First-principles data

crystal, symmetry, case, functional, remark, result
CoMn₄SiB₂, #140, -, r2SCAN with spin-orbit coupling in second variation, -, r2SCAN orbital moment on the atom with the largest magnetic moment 0.012 μB
beryllium mercury zinc phosphide Be₄HgZnP₄, #115, (101) face, r2SCAN, perhaps lowered by a distortion, surface energy γ 0.51 J m⁻²
GeSeS₂, #19, -, r2SCAN, -, formation energy -0.22 eV atom⁻¹
bismuth scandium iridium oxide BiScIrO₆, #3, -, r2SCAN+rVV10, -, "maximum magnetic moment on an individual atom 0.68 μB; spontaneous magnetization 0.00 T; magnitude of the spin polarization at the Fermi level 0.00 %; lowest energy among non-FM spin configurations, referenced to FM -11 meV per magnetic atom"
C₁₄H₆N₆Se, #2, -, "G₀W₀@r2SCAN, before the exciton", -, "calculated Eg (G0W0, no excitonic correction) 1.75 eV"
Cu4AuPO4, P1, -, r2SCAN+rVV10, -, cell volume per atom 11.6 A^3/atom
platinum rhodium oxide Pt₃RhO₅, #164, -, r2SCAN, -, cell volume per atom 12.3 A^3/atom
La-V-Al compound LaVAl₂, #51, -, r2SCAN, -, net spin moment 0.06 μ_B/atom
Ge₃WN₆, #6, -, r2SCAN, -, net spin moment 0.00 μ_B/atom
Co-Pd-Au-Zn compound CoPd₂Au₄Zn₅, #123, -, r2SCAN, -, "maximum magnetic moment on an individual atom 1.56 μB; spontaneous magnetization 0.00 T; magnitude of the spin polarization at the Fermi level 0.00 %; lowest energy among non-FM spin configurations, referenced to FM -54.1 meV per magnetic atom"
zinc indium tin antimonide ZnIn₂SnSb₄, #82, -, r2SCAN+rVV10, -, net spin moment 0.00 μ_B/atom
GdS2, P21/c, -, r2SCAN, -, formation energy -1.98 eV atom⁻¹
NiNb2N4, P2/c, -, r2SCAN, -, net spin moment 0.00 μ_B/atom
Be3Sb2P4, C2/m, -, r2SCAN+rVV10, -, net spin moment 0.00 μ_B/atom
barium nickel titanium oxide BaNiTiO₄, #1, -, r2SCAN+U, -, "maximum magnetic moment on an individual atom 1.67 μB; spontaneous magnetization 0.00 T; lowest energy among non-FM spin configurations, referenced to FM -96 meV per magnetic atom"
YbYI5, Cmcm, -, r2SCAN+rVV10, -, mass density 5.53 g/cm^3; formation energy ΔEcp relative to the most competing phases 64 meV/atom; E_coh per atom 3.59 eV atom⁻¹; electronic DOS g(EF) 0.61 per eV per atom
strontium titanium carbide SrTiC, #12, -, r2SCAN, -, formation energy -0.41 eV atom⁻¹
strontium titanium indium silicide SrTiInSi₂, #11, -, r2SCAN, -, "maximum magnetic moment on an individual atom 0.36 μB; spontaneous magnetization 0.00 T; magnitude of the spin polarization at the Fermi level 0.00 %; lowest energy among non-FM spin configurations, referenced to FM -6 meV per magnetic atom"
Y6CrGe, P-4, -, r2SCAN, -, "maximum magnetic moment on an individual atom 4.09 μB; spontaneous magnetization 0.00 T; magnitude of the spin polarization at the Fermi level 0.00 %; lowest energy among non-FM spin configurations, referenced to FM -44 meV per magnetic atom"
Au6AlSi, Pmn21, -, r2SCAN, -, net spin moment 0.00 μ_B/atom
Ag₂BF₆, #6, -, a learned potential, -, energy difference E(lowest other structure found) − E(crystal) with both relaxed by an ML potential instead of DFT -77 meV/atom
Mn2Be14Al3, P-6m2, -, "a learned potential, on a structure that the potential relaxed and DFT didn't", -, "volume of the MLFF-optimized structure without DFT optimization 9.18 A^3/atom; formation energy from a machine-learning potential on its own relaxed structure without DFT relaxation -0.104 eV atom⁻¹; energy relative to competing phases from a machine-learning potential, on a geometry optimized with the potential but not with DFT -5 meV/atom"
ScTcO4, I41md, -, a test of r2SCAN's magnetic order (no splitting calculated), not an altermagnet, mean AM spin splitting at the HSE06 level 0.000 eV
niobium sulfide Nb₃S₄, #58, -, r2SCAN+rVV10, -, net spin moment 0.00 μ_B/atom
Bi₃AgRhTiCa, #11, -, r2SCAN, -, formation energy -0.47 eV atom⁻¹
Ti₂CO₂, #31, -, r2SCAN+rVV10, -, formation energy -2.35 eV atom⁻¹
Mn2IrH6, R-3m, -, r2SCAN, -, cell volume per atom 8.0 A^3/atom
tin molybdenum oxide SnMoO₃, #14, -, r2SCAN+rVV10, -, formation energy -1.85 eV atom⁻¹
Na2CoO3, Cmc21, -, r2SCAN+U, -, mass density 3.02 g/cm^3; formation energy ΔEcp relative to the most competing phases 64 meV/atom
Cu₂AgAsS₄, #31, -, r2SCAN, -, net spin moment 0.00 μ_B/atom
calcium tungsten indium arsenide Ca₃WInAs₅, #8, -, r2SCAN, -, mass density 5.29 g/cm^3; formation energy ΔEcp relative to the most competing phases 122 meV/atom; E_coh per atom 3.85 eV atom⁻¹; electronic DOS g(EF) 0.12 per eV per atom
Sc-Ir-Sn compound ScIr₆Sn, #225, -, r2SCAN, -, elastic shear modulus 118 GPa; E-modulus 309 GPa